First-principles data

Calculations on ordered Sc0.625In0.375N in Immm with HSE06 yield a formation energy per atom of -1.2 eV per atom.

Calculations on MgPb2S3 in Immm with SCAN+rVV10 yield a formation energy per atom of -0.9 eV per atom.

With PET-OMAD-S (machine-learned potential), we obtain for BeC2 in P42/mnm (remark: doubtful: it includes the strain energy of another functional's geometry) a formation energy per atom of 0.9 eV per atom.

Calculations on MgTiZr2C in P4/mmm with r2SCAN yield a formation energy per atom of -0.4 eV per atom.

Calculations on Sr2Ca2Bi2S in I4/mmm with AM05 yield a formation energy per atom of -1.2 eV per atom.

Calculations on ZnIn2Se4 in P-42m with r2SCAN+D4 yield a formation energy per atom of -0.7 eV per atom.

Calculations on Pb4SnSSe4 in R3m with BEEF-vdW yield a formation energy per atom of -0.6 eV per atom.

Calculations on Ga3AlAs3P in R3m with PET-MAD-S 1.6 (machine-learned potential) yield a formation energy per atom of -0.5 eV per atom.

Calculations on BaBi2B2O7 in R32 with RPA@r2SCAN (remark: doubtful: it includes the strain energy of another functional's geometry) yield a formation energy per atom of -2.2 eV per atom.

With PBEsol, we obtain for Hf2NbCN in R3m a formation energy per atom of -1.1 eV per atom.

Calculations on Pb3Si2C3 in Fmm2 with BEEF-vdW yield a formation energy per atom of 0.8 eV per atom.

With PET-OMat-S (machine-learned potential), we obtain for MgCd2Zn2S5 in Imm2 a formation energy per atom of -0.9 eV per atom.

With LDA, we obtain for Ca2HgO2Cl2 in C2/m a formation energy per atom of -2.5 eV per atom.

With PBEsol, we obtain for 2H-GaCuO2 a formation energy per atom of -1.4 eV per atom.

Calculations on Y6AlSn in P4/mmm with SCAN (remark: doubtful: it includes the strain energy of another functional's geometry) yield a formation energy per atom of -0.3 eV per atom.

With SevenNet-0 (machine-learned potential), we obtain for Na2Ga2SSe3 in C2 a formation energy per atom of -0.9 eV per atom.

With PET-MAD-S 1.6 (machine-learned potential), we obtain for HfWCu in P4/nmm a formation energy per atom of -0.1 eV per atom.

Calculations on InGa4N3As2 in R3m with LDA (remark: doubtful: it includes the strain energy of another functional's geometry) yield a formation energy per atom of -0.2 eV per atom.

With PBEsol, we obtain for Sr5TeS3Se in Cm a formation energy per atom of -2.1 eV per atom.

With PET-OMAD-S (machine-learned potential), we obtain for NbMo2 in Cmmm a formation energy per atom of -0.1 eV per atom.

With TPSS, we obtain for AuCu4Sn in F-43m (remark: doubtful: it includes the strain energy of another functional's geometry) a formation energy per atom of 0.0 eV per atom.

Calculations on BaRaZrSnO6 in F-43m with LDA yield a formation energy per atom of -3.1 eV per atom.

With HSE06, we obtain for RbKAuP in P21/m (remark: doubtful: it includes the strain energy of another functional's geometry) a formation energy per atom of -0.5 eV per atom.

Calculations on ScAg2Al3 in P6/mmm with LDA (remark: doubtful: it includes the strain energy of another functional's geometry) yield a formation energy per atom of -0.3 eV per atom.

Calculations on SrSb3 in C2/m with HSE06 yield a formation energy per atom of -0.5 eV per atom.

With HSE06, we obtain for Mo4C3 in I4/mmm (remark: doubtful: it includes the strain energy of another functional's geometry) a formation energy per atom of 0.0 eV per atom.

Calculations on SnGe4C7 in P3m1 with r2SCAN+SOC yield a formation energy per atom of 0.8 eV per atom.

Calculations on Ba2TiOS3 in Immm with optB88-vdW yield a formation energy per atom of -2.5 eV per atom.

With revTPSS, we obtain for HfWGaC in P-3m1 (remark: doubtful: it includes the strain energy of another functional's geometry) a formation energy per atom of -0.4 eV per atom.

With PBEsol, we obtain for VTa2Nb2 in C2/m a formation energy per atom of 0.0 eV per atom.

Calculations on BaAg3In in I4mm with LDA yield a formation energy per atom of -0.2 eV per atom.

Calculations on RbLiMgTe2 in I-4m2 with PBEsol+D3(BJ) (remark: doubtful: it includes the strain energy of another functional's geometry) yield a formation energy per atom of -1.0 eV per atom.